DFT results

Compound  Space group  Functional  Remark  Energy of mixing ΔE_mix (reference states: MgGeO3 and MgSnO3, both in space group Cmcm) [meV atom⁻¹]
Mg2SnGeO6  C2/m  HSE06  doubtful: it includes the strain energy of another functional's geometry  11.93